First-principles data

[r2SCAN+U] monoclinic IrNiBa2O6 (space group C2/m, No. 12): mass density = 7.58 g/cm³, ΔE vs. competing phases = 11 meV/atom